When RbPtO₂ in Cmcm is calculated with r2SCAN shifted to the HSE06 gap, the real refractive index (589 nm) is 1.70. We ran r2SCAN+rVV10 shifted to the HSE06 gap on Cu₂Sn₂Cl₇ in C2/m and found that its real refractive index (589 nm) is 1.31. When RbFeTiS₃ in Cmcm is calculated with r2SCAN shifted to the HSE06 gap, the real refractive index (589 nm) is 2.14. When Li₂Sr₂PuN₄ in C2/m is calculated with r2SCAN shifted to the HSE06 gap, the real refractive index (589 nm) is 2.18. When CeClF₂ in Cmcm is calculated with r2SCAN+U shifted to the HSE06 gap, the RI at 589 nm (along a) is 1.68, the n (E ∥ b, λ = 589 nm) is 1.71 and the c-axis refractive index at 589 nm is 1.63. We ran r2SCAN shifted to the HSE06 gap on K3NaCu2F9 in P-3m1 and found that its real refractive index (589 nm) is 1.57. When Cs₂Ag(CO₃)₂ in C2/m is calculated with r2SCAN shifted to the HSE06 gap, the real refractive index (589 nm) is 1.57. We ran r2SCAN+U+rVV10 shifted to the HSE06 gap on FeCl₆ in P-1 and found that its refractive index at 589 nm in a direction 42° from the a axis is 1.94, its refractive index n for 589 nm light polarised at 38° to the c axis is 2.00 and its refractive index n at 30° from [010] (λ = 589 nm) is 3.73.